Simulation summary

formula; space group; system; functional; result
MgCdO2; Pna21; temperature: 300; DFT (r2SCAN); "maximum directional lattice thermal conductivity at 300 K from the Boltzmann transport equation with r2SCAN 12.00 W/m-K; Tr(κL)/3 of the isotopically pure material at 300 K (BTE, r2SCAN functional) 11.69 W/m-K; r2SCAN BTE 4ph share of heat-carrying phonon scattering at T = 300 K 9.2 %; Λ at κ_cum/κL = 0.5 (r2SCAN phonon BTE, 300 K) 108.3 nm; lattice contribution to the thermal conductivity along a at 300 K (Boltzmann transport, r2SCAN functional) 10.12 W/m-K; lattice thermal conductivity along the b axis at 300 K (BTE, r2SCAN) 11.45 W/m-K"
lithium bichromate (Li2Cr2O7); C2/c; -; DFT (r2SCAN); static dielectric constant ε0 7
YPtGa5; P4/mmm; -; DFT (r2SCAN); formation energy -0.6 eV/atom
InAl2N3; Cmc21; -; r2SCAN+rVV10; formation energy -1.2 eV/atom